DFT results

[r2SCAN+rVV10 and r2SCAN] tetragonal strontium bismuth oxide Sr₄Bi₂O (No. 107): phonon frequency ω of the mode with the highest Raman intensity = 98 cm-1, area percentage of the strongest Raman peak = 26, absolute Raman scattering efficiency of the strongest line = 440 ×10⁻⁹ per cm per sr, Raman scattering efficiency dS/dΩ summed over all modes = 1700 ×10⁻⁹ per cm per sr, average electronic dielectric constant = 8.10
[PBEsol+U] tetragonal tantalum vanadium oxide TaVO₄ (No. 109): strongest infrared line wavenumber = 499 cm-1, absolute infrared intensity of the most intense band = 2456 km/mol, total integrated IR intensity = 8958 km/mol, ωLO,max = 758 cm-1
[r2SCAN + spin-orbit coupling] monoclinic AgAsO₃ (No. 12), p-type carriers (remark: The undoped crystal's own electrons and holes change the coefficient by 10 μV/K or more up to 10¹⁹ per cm³ at 900 K, and the second set's often at heavier doping and lower temperature too. Those values, of which some even have their sign reversed, hang on the gap, and on giving electrons and holes the same relaxation time. r2SCAN usually makes a gap too narrow. HSE06 gives these bands a gap of 1.97 eV): maximum power factor divided by relaxation time at 300 K = 14 ×10¹⁰ W/(m K² s), maximum power factor divided by relaxation time at 600 K = 28 ×10¹⁰ W/(m K² s), maximum power factor divided by relaxation time at 900 K = 38 ×10¹⁰ W/(m K² s)
[HSE06 + spin-orbit coupling] Gd2S3-type Sc2O3 (Pnma), holes: thermopower S with 1e+18 carriers/cm³ at 300 K = 664 μV/K, thermopower S with 1e+19 carriers/cm³ at 300 K = 468 μV/K, thermopower S with 1e+20 carriers/cm³ at 300 K = 281 μV/K, thermopower S with 1e+21 carriers/cm³ at 300 K = 106 μV/K